Computed values

We ran optB88-vdW//rev-vdW-DF2 on the reaction Mo(acac)3(g) + 3/2 H2(g) → Mo(s) + 3 CH3CCC(CH3)O(g) + 3 H2O(g) (acac: acetylacetonate) (remark: this method missed its lab check, putting depositions too far uphill) and found that its electronic energy change of the reaction, ΔE is 7.17 eV, its ΔG_rxn (200 °C, each gas at 1 bar) is 3.55 eV, its ΔG_rxn (300 °C, each gas at 1 bar) is 2.80 eV and its ΔG_rxn (400 °C, each gas at 1 bar) is 2.06 eV.